DFT results

Task: estimate the r²SCAN result for Ga_Mg⁰ (next to 3 Ga, 4 Mg and 4 Pt) in GaPt2Mg4Si (space group P-6m2) (32-atom cell, chemical potentials of the pure elements).
Answer: E_f 0.56 eV

Q: What does rev-vdW-DF2 give for V_O⁰ (site 4 of 4) in Lu2Si2O7 (space group P41212) (44-atom cell, chemical potentials of the pure elements) (remark: doubtful: it includes the strain energy of another functional's geometry)?
A: The E_f is 5.84 eV.

Task: estimate the r²SCAN result for TiHf6N7 (space group R-3) (remark: doubtful).
Answer: DOS near E_F (about ±0.4 eV) 0.336 states/eV per atom

Q: What does GGA-PBEsol give for Ca2MgAu3Al4 (space group C222) (remark: doubtful: it relaxed to a cell whose proportions differ from the given one's by over 8%)?
A: The DOS near E_F (about ±0.4 eV) is 0.500 states/eV per atom.

Task: estimate the r²SCAN+D3(BJ) result for the (010) surface of LaTaN2O (space group Pmc21) (11.3 Å film).
Answer: calculated energy band gap 1.71 eV
Experimentally, bulk LaTaN2O (perovskite) has an optical gap of 2.0 eV (powder, from absorption onset wavelength, diffuse reflectance).

Task: estimate the r²SCAN result for N_O (site 1 of 4) in ZnMg7O8 (space group Pmmm) (1 out of 16).
Answer: unit-cell parameter a 2.971 Å, cell parameter along the b axis 6.004 Å, unit cell dimension c 8.430 Å, average distance from the dopant site to its 6 nearest neighbors 2.138 Å and per-atom volume change ΔV/V_0 1.059 %

Q: What does r²SCAN give for Pb_Ag in Sn2InAg (space group P4/mmm) (1 out of 9)?
A: The DOS near E_F (about ±0.4 eV) is 0.397 states/eV per atom.

Q: What does GGA-PBEsol give for CdZnMg2S4 (space group Cm)?
A: The atomic volume is 22.2 Å³ per atom.

Task: estimate the HSE result for the (110) facet of NiIrScMg (space group F-43m) (film thickness 11.0 Å) (remark: doubtful: it includes the strain energy of another functional's geometry).
Answer: surface energy 1.65 J m⁻²

Task: estimate the GGA-PBEsol result for the (001) facet of CuZrGe (space group P4/nmm) (film thickness 20.0 Å).
Answer: DOS near E_F (about ±0.2 eV) 0.519 states/eV per atom

Q: What does HSE06+D3(BJ) give for Pt3GaO8 (space group R-3m)?
A: The DOS near E_F (about ±0.4 eV) is 0.461 states/eV per atom.

Task: estimate the GGA-PBEsol result for the (100) facet of RhGeTe (space group Pbca) (film thickness 9.5 Å).
Answer: surface energy 1.23 J m⁻²